According to SCAN+rVV10, vanadium on the tellurium site in double perovskite Ba2MgTeO6 (substitution level 1/4) has a total spin magnetic moment of the cell of 1.001 μB and a maximum atom-resolved spin moment of 0.126 μB. According to MACE-MPA-0 (machine-learned potential), tellurium on the sulfur site (next to 1 Sb) in a sheet of SbS2 (substitution level 1/20) has a substitution energy E_sub of 0.33 eV. According to PBEsol, lead on the molybdenum site in hexagonal molybdenum ditelluride (substitution level 1/8) (remark: doubtful: it includes the strain energy of another functional's geometry) has a substitution energy E_sub of 3.23 eV. According to PBEsol, Fe2Al (I4/mmm) (remark: doubtful: it relaxed to a cell whose proportions differ from the given one's by over 8%) has a formation energy per atom of -0.23 eV per atom. According to HSE06, Li4Ba4Bi3Sb (I4mm) has an enthalpy of mixing ΔH_mix from the P4/nmm end members LiBaBi and LiBaSb of 1.036 meV atom⁻¹. According to HSE06, Au5AgZn4 (P4/mmm) (remark: doubtful: it includes the strain energy of another functional's geometry) has a formation energy per atom of -0.22 eV per atom. At the vdW-DF2 level, IrPd2Sn4 (R-3m) (remark: doubtful: it includes the strain energy of another functional's geometry) shows a formation energy per atom of -0.12 eV per atom. At the PBEsol level, a (100)-oriented YRh2Zn2 surface (P4/mbm) (t_film = 10.8 Å) shows an average DOS within approximately ±0.2 eV of the Fermi level of 0.484 states/eV per atom. At the LDA level, germanium on the aluminum site (site 1 of 2) in ordered Sc0.5Al0.5N (P3m1) (substitution level 1/8) (remark: doubtful) shows a total spin magnetic moment of the cell of 0.440 μB and a maximum atom-resolved spin moment of 0.064 μB. According to HSE06, a (11-20)-oriented SrMnF6 surface (R-3m) (t_film = 7.1 Å) has an IP of 10.86 eV. According to r2SCAN, Zn substituting for Al (site 1 of 2) in In2GaAl3Sb6 (Pmm2) (1 in 6) has a substitution energy E_sub of 0.61 eV. According to PBEsol, a (001)-oriented CrRh2Te4 surface (C2/m) (t_film = 5.9 Å) has an average DOS within approximately ±0.2 eV of the Fermi level of 0.726 states/eV per atom, a spin polarization around the Fermi energy of -3.00 % and a maximum atom-resolved spin moment of 2.361 μB. At the r2SCAN level, selenium on the phosphorus site (site 1 of 2) in ordered InP0.75Sb0.25 (Pmm2) (substitution level 1/12) shows an a-axis lattice constant of 4.312 angstrom, a b-axis length of 8.672 angstrom, a c-axis length of 6.070 angstrom, an average distance from the dopant site to its 4 nearest neighbors of 2.766 angstrom and a relative variation of the volume per atom of 1.782 %. At the PBEsol level, a (100)-oriented CaCu2O3 surface (Pmmn) (t_film = 4.1 Å) shows a calculated Eg of 0.29 eV. At the HSE06 level, neutral indium on the yttrium site (site 5 of 5) in ordered Y3In0.75Al0.25 (P4/mmm) (32 atoms per supercell) shows an average DOS within approximately ±0.4 eV of the Fermi level of 0.954 states/eV per atom. At the MS-PBEl level, TaWMo4Al2 (R-3m) shows an average DOS within approximately ±0.4 eV of the Fermi level of 0.941 states/eV per atom. According to PBEsol+DMFT, Co3Ni (I4/mmm) has a calculated Eg of 0.00 eV. At the PBEsol level, a (100)-oriented ThRh2B2C surface (I4/mmm) (t_film = 5.8 Å) shows a work function Φ of 4.24 eV. At the r2SCAN level, Sr3Al2Sn4 (C2/m) shows a formation energy per atom of -0.55 eV per atom. According to r2SCAN+rVV10, Ti4Ni2P3 (Amm2) has an average DOS within approximately ±0.4 eV of the Fermi level of 0.532 states/eV per atom. According to PBEsol, a (110)-oriented Rh5Pt3 surface (P4/mmm) (t_film = 3.8 Å) has a surface formation energy of 2.59 J/m2. At the PBEsol level, Hf4Cu4Ge2Si2Bi3Sb (Fmm2) shows a volume per atom of 18.5 Å^3/atom. According to PET-OMAD-S (machine-learned potential), a (110)-oriented Au5Zn2 surface (C2/c) (t_film = 9.1 Å) has a surface formation energy of 1.02 J/m2. At the LDA level, BaGeP2 (I-42d) shows an electron effective mass of 0.34 mₑ. According to r2SCAN, Cd substituting for Mg (next to 10 Mg) in CaMg11Pd (C2/m) (4.55% Cd) has an a-axis lattice constant of 5.701 angstrom, a b-axis length of 14.17 angstrom, a c-axis length of 7.741 angstrom, an average distance from the dopant site to its 10 nearest neighbors of 3.016 angstrom and a relative variation of the volume per atom of -0.898 %. At the r2SCAN level, rubidium on the strontium site (6-fold site) in tristrontium silicate (P4/ncc) (substitution level 1/12) shows a maximum atom-resolved spin moment of 0.364 μB. At the r2SCAN level, Mg6AuBi2 (P-62m) shows a calculated Eg of 0.00 eV. According to vdW-DF-C09, a (10-11)-oriented SrLa2 surface (P-3m1) (t_film = 9.3 Å) has an average DOS within approximately ±0.2 eV of the Fermi level of 1.560 states/eV per atom. According to PBEsol, pyroxene-type BiGaO3 has a volume per atom of 13.8 Å^3/atom. At the HSE06 level, the (100) surface of HfTi4MoN6 (C2/m) (4.5 Å film) shows a calculated Eg of 0.00 eV. According to r2SCAN, the (110) surface of HfTiTe4 (Imma) (11.0 Å film) has a mean nearest-neighbour distance of 2.737 angstrom, an extent of the slab's atomic coordinates along the surface normal of 9.056 angstrom and a shortest interatomic distance of 2.645 angstrom. At the r2SCAN+rVV10 level, neutral selenium on the arsenic site in a sheet of MnAsSe4 (36-atom simulation cell, with respect to the elemental phases) (remark: doubtful: it includes the strain energy of another functional's geometry) shows a formation energy of 0.71 eV.